{"formula": "interstitial H atom in the vicinity of the a-ZrO2/a-Al2O3 interface", "case": "depth of 0.6 Å in amorphous Al2O3 from interface 1, 1 O neighbor(s) in charge state +1, 1 Al and 1 Zr neighbor(s) in charge state -1", "xc": "TASK", "remark": "one site in one model; a metastable level in HSE06; the H stays a proton, with its electrons on the stack's own atoms; the same calculation in HSE06 missed its lab check", "transition level above valence band of amorphous ZrO2 (+1/0) [eV]": 4.23, "transition level above valence band of amorphous ZrO2 (0/-1) [eV]": 2.30}